Computed values

| Crystal | Space group | Method | Hole effective mass (harmonic mean over directions) [m_0] |
|---|---|---|---|
| Ge3SiO8 | P2/m, No. 10 | LAK | 1.314 |